Calculated properties

Formula & Space group & Theory & Field gradient Vzz (Mn) [×10²¹ V/m²] & Field gradient's asymmetry (Mn) & Quadrupole coupling size (Mn) [MHz] & Highest NQR line (Mn) [MHz] & Field gradient Vzz (Ni) [×10²¹ V/m²] & Field gradient's asymmetry (Ni) \\
\hline
MnNi$_2$Rh$_3$ & Cmmm, #65 & r2SCAN meta-GGA & 0.69 & 0.05 & 5.53 & 1.66 & 0.50 & 0.16 \\